Calculations on Sc$_{8}$Fe$_{2}$In$_{3}$Ga$_{3}$ (I4/mmm, #139) with DFT (PBEsol) yield a bulk modulus of 89 GPa.

With r2SCAN+D3(BJ), we obtain for a Ca atom occupying a Zr lattice site (Ca$_{Zr}$) in polar orthorhombic ZrO$_{2}$ (1 in every 8 substituted) a total spin magnetic moment of the cell of 2 Bohr magnetons and a highest spin moment of any atom of 0.504 Bohr magnetons.

With DFT (PBEsol), we obtain for Ba$_{2}$MgS$_{2}$I$_{2}$ (I4/mmm, #139) a bulk modulus of 36 GPa.

With HSEsol, we obtain for a (101)-oriented ordered TiIn$_{0.8}$Al$_{0.2}$ surface (P4/mmm, #123) (thickness t = 11.6 Å) a density of states within about 0.2 eV of the Fermi energy of 0.568 states/eV per atom.

Calculations on O substituting for B in Mn2B (I4/mcm) (12.5% O) with PBEsol+DMFT yield a largest lasting magnetic moment of any d shell in the paramagnetic regime of 0.581 Bohr magnetons and a largest instantaneous d-shell moment m$_{inst}$ of 2.121 Bohr magnetons.

Calculations on a neutral Y vacancy defect (Vac$_{Y}$) in Y$_{3}$PtAl$_{3}$Si$_{2}$ (P$\bar{6}$2m, #189) (27-site supercell) with HISS yield a density of states within about 0.4 eV of the Fermi energy of 0.251 states/eV per atom.

With PBEsol+D3(BJ), we obtain for a Sb atom occupying a Mg lattice site (Sb$_{Mg}$) (12-fold site) in MgB$_{7}$ (C2/m, #12) (1 in every 8 substituted) (remark: doubtful: it includes the strain energy of another functional's geometry) a substitutional energy of 6.6 eV.

Calculations on Ta$_{4}$Nb$_{3}$VC$_{8}$ (P2/m, #10) with DFT (PBEsol) yield a density of states within about 0.4 eV of the Fermi energy of 0.366 states/eV per atom.

With r2SCAN+D3(BJ)-ATM+SOC, we obtain for the (110) surface of ZnPo (F-43m) (6.7 Å film) a calculated minimum direct band gap of 1.035 eV.

With r2SCANh, we obtain for RbCrSe$_{2}$ (R3m, #160) a highest spin moment of any atom of 3.190 Bohr magnetons.

Calculations on a Cd atom occupying an Al lattice site (Cd$_{Al}$) (6-fold site) in Bi$_{2}$Al$_{4}$O$_{9}$ (Pbam, #55) (1 in every 8 substituted) with r2SCAN meta-GGA (remark: doubtful) yield a total spin magnetic moment of the cell of 0.500 Bohr magnetons and a highest spin moment of any atom of 0.103 Bohr magnetons.

Calculations on an Ag atom occupying a Zn lattice site (Ag$_{Zn}$) (site 2 of 3) in Ba$_{2}$Au$_{3}$Zn$_{4}$Sn (C222, #21) (1 in every 12 substituted) with r2SCAN+rVV10 yield a density of states within about 0.4 eV of the Fermi energy of 0.460 states/eV per atom.

With optB86b-vdW, we obtain for a Zn atom occupying an Al lattice site (Zn$_{Al}$) (12-fold site) in ScMn$_{4}$Al$_{8}$ (C2/m, #12) (1 in every 16 substituted) (remark: doubtful: it includes the strain energy of another functional's geometry) a substitutional energy of 0.6 eV.

Calculations on lutetium substituting for antimony in Sb2Se2Te (R-3m, rhombohedral) (1 out of 14) with HSE06+D3(BJ) yield a calculated largest eigenvalue gap in the neighborhood of the Fermi level of 1.044 eV and a calculated occupied-unoccupied gap of 1.044 eV.

With r2SCANh, we obtain for Au substituting for Hg (site 3 of 3) in Hg3Zn3SeTe5 (Pm) (1 in 6) a calculated occupied-unoccupied gap of 0.000 eV.

With DFT-LDA, we obtain for Ti$_{2}$CoCu (Fm$\bar{3}$m, #225) (remark: doubtful: it includes the strain energy of another functional's geometry) a ΔH$_{f}$ of -0.2 eV atom⁻¹.

Calculations on a neutral S vacancy defect (Vac$_{S}$) (site 1 of 2) in CsScS$_{2}$ (R3m, #160) (28-site supercell) with DFT-LDA (remark: doubtful: the moment doesn't fit the electron count, so bands are partly filled on this k-mesh) yield a total spin magnetic moment of the cell of 0.899 Bohr magnetons and a highest spin moment of any atom of 0.172 Bohr magnetons.

With DFT (PBEsol), we obtain for the (100) surface of YRhAu2 (I4/mmm) (4.0 Å film) a surface energy γ of 1.5 J m⁻².

Calculations on a (110) film of Hf2RhZn (about 9 Å thick) with DFT (PBEsol) yield a calculated E$_{g}$ of 0.0 eV.

With r2SCAN meta-GGA, we obtain for the (010) surface of V3B4 (Immm) (7.5 Å film) a surface energy γ of 4.3 J m⁻².

With r2SCAN+D3(BJ)-ATM, we obtain for a Lu atom occupying a Zr lattice site (Lu$_{Zr}$) (site 3 of 3) in HfZr$_{3}$S$_{6}$Se$_{2}$ (P2/m, #10) (1 in every 6 substituted) a calculated occupied-unoccupied gap of 0.000 eV.

With PET-OMat-S (machine-learned potential), we obtain for Hf$_{2}$VTa$_{6}$C$_{6}$ (Immm, #71) an average volume per atom of 13 Å³ per atom.

Calculations on a (001)-oriented AuAg surface (Pmma, #51) (thickness t = 20.0 Å) with OFR2 yield a density of states within about 0.2 eV of the Fermi energy of 0.285 states/eV per atom.

Calculations on a neutral Ta antisite on the Hf site (Ta$_{Hf}$) in Hf$_{2}$TaAu (P4/mmm, #123) (32-site supercell) with r2SCAN meta-GGA yield a density of states within about 0.4 eV of the Fermi energy of 0.827 states/eV per atom.